Computed values

tetragonal SrTiO3 (I4/mcm), Cu on Ti's site, net spin 2 μB at charge -1 and 1 μB at charge -2; HSE06 + one-dimensional multiphonon theory (remark: depends on the cell's size; may include a distortion of the host itself; other routes probably dominate; such values missed their lab check badly, and real capture can be far faster); direct multiphonon hole capture cross-section at 300 K, charge state -2: 3.7e-15 cm²; direct multiphonon hole capture cross-section at 150 K, charge state -2: 5.7e-15 cm²; direct multiphonon hole capture cross-section at 450 K, charge state -2: 3e-15 cm²; direct multiphonon hole capture coefficient at 300 K for the defect in charge state -2: 2.4e-08 cm³/s; thermal activation energy of σ_p near 300 K, hole capture by the defect in charge state -2: -0.01 eV
zircon (ZrSiO4), P_Si, μ_tot(q = +1) = 0 μB, μ_tot(q = 0) = 1 μB; HSE06 + one-dimensional multiphonon theory (remark: one charge is never the lowest (negative U); from an extrapolated curve; near or past the s-wave limit, so it only shows fast capture; such values missed their lab check badly, and real capture can be far faster); electron capture cross section by direct multiphonon emission at 300 K for the defect in charge state +1: 1.8e-13 cm²; electron capture cross section by direct multiphonon emission at 150 K for the defect in charge state +1: 3.7e-13 cm²; electron capture cross section by direct multiphonon emission at 450 K for the defect in charge state +1: 1.1e-13 cm²; electron capture coefficient C_n at 300 K by direct multiphonon capture, initial charge state +1: 1e-06 cm³/s; apparent activation energy for thermally activated electron capture, from σ_n(T) near 300 K, capture at charge +1: -0.03 eV
silicon, Si_i, μ_tot(q = 0) = 0 μB, μ_tot(q = -1) = 1 μB; HISS + one-dimensional multiphonon theory with HSE06 coupling (remark: such values missed their lab check badly, and real capture can be far faster); electron capture cross section by direct multiphonon emission at 300 K for the defect in charge state 0: 1.7e-14 cm²
4H-silicon carbide, (C_i + O_i) complex, μ_tot(q = -1) = 1 μB, μ_tot(q = -2) = 0 μB; DD-r²SCAN + one-dimensional multiphonon theory with HSE06 coupling (remark: such values missed their lab check badly, and real capture can be far faster); electron capture cross section by direct multiphonon emission at 300 K for the defect in charge state -1: 1.5e-17 cm²